Task: estimate the DFT (PBEsol) result for Nb₂CP MAX phase(112̄0) (4.9-Å-thick slab).
Answer: work function φ 4.2 eV

Task: estimate the r2SCAN+SOC result for LaZnAl (space group P4/nmm, #129).
Answer: density of states within about 0.4 eV of the Fermi energy 0.716 states/eV per atom

Task: estimate the DFT-LDA result for a germanium substitutional on silicon (Ge_Si) in MgInSiN₃ (space group Cc, #9) (1/8 substitution) (remark: doubtful: it includes the strain energy of another functional's geometry).
Answer: ΔE_sub 2.5 eV

Task: estimate the r2SCAN+D4 result for SrZnOTe(112̄0) (space group P6₃mc, #186) (10.4-Å-thick slab).
Answer: E_vac − E_VBM 4.8 eV